When intermetallic Y2NiZn in P4/mmm, #123 is calculated with DFT (PBEsol), the lattice parameter a is 3.420 Å, the lattice parameter c is 6.881 Å, the calculated density is 6.229 g/cm³ and the mean NN distance is 2.940 Å.
We ran WC on Hf2V3Pt in R-3m and found that its DOS within ~0.2 eV of EF is 0.840 states/eV per atom.
We ran r2SCAN meta-GGA on Mg2HgSSe2 in P3m1, #156 (remark: without LO-TO splitting) and found that its highest Γ-point phonon frequency is 321 cm^-1.
We ran HSE06 hybrid DFT on intermetallic Ti3Nb2Zn in Cmmm, #65 (on the lattice of Ti3Mo2Zn) and found that its DOS within ~0.2 eV of EF is 0.971 states/eV per atom.